DFT results

1. entrance-channel complex of the gas-phase RhH(CO)4 + AlCl3 → RhCl(CO)4 + AlHCl2 exchange reaction, singlet: ωB97M-V//ωB97X-D3(BJ) (remark: not checked against measurements) enthalpy at 298 K relative to the separated reactants -69.5 kJ/mol